Simulation summary

Crystal  Space group  Case  Theory  Remark  Isotropic HFCC of ²⁹Si [MHz]  Anisotropic ²⁹Si hyperfine constant b (A∥ = a + 2b) [MHz]
diamond cubic Si  Fd-3m  N on Si's site next to interstitial O, charge 0, spin 1/2, about C1 symmetry, nucleus: Si with 3 Si at 2.32 to 2.33 Å, with the most spin  HSE06  the isotropic part lacks core polarization  -244  -62.7
β-Si3N4  -  vacancy–P defect pair (V_{N}–P_{Si}), charge +1, spin 1/2, on the N site with 3 Si at a mean 1.74 Å, about C1 symmetry, nucleus: Si with 3 N at 1.72 to 1.75 Å, 3.1 Å from the atom with the most spin  r2SCAN on HSE06 geometries  this charge is never the stable one; the isotropic part lacks core polarization  -139  -13.5
4H-SiC  P63mc  N on C's site next to interstitial N, 4H polytype, charge +1, spin 1/2, on the quasi-cubic site of C, about Cs symmetry, nucleus: Si with 1 N at 1.72 Å and 3 C at 1.84 to 1.90 Å, 2.51 Å from the atom with the most spin  HSE06  the isotropic part lacks core polarization  -70.4  -4.54
zinc-blende SiGe  F-43m  interstitial Si, an ordered alloy, charge -1, spin 1/2, about C1 symmetry, nucleus: Si with 4 Ge at 2.40 to 2.41 Å, 2.96 Å from the atom with the most spin, mean of 2 alike  HSE06  the state is in doubt; probably depends on the cell's size; the isotropic part lacks core polarization  -98.2  -2.30
alpha-quartz SiO2  P3221  As on Si's site next to interstitial O, charge 0, spin 1/2, about C1 symmetry, nucleus: Si with 4 O at 1.61 to 1.62 Å, 2.98 Å from the atom with the most spin  r2SCAN on HSE06 geometries  the isotropic part lacks core polarization  7.02  -0.55
hafnon (HfSiO4)  -  Si-on-Hf antisite (Si_{Hf}), charge +2, spin 1, about C1 symmetry, nucleus: Si with 4 O at 1.60 to 1.72 Å, 1.72 Å from the atom with the most spin  PBEsol on HSE06 geometries  a lower, rearranged state exists; the isotropic part lacks core polarization  12.0  -0.28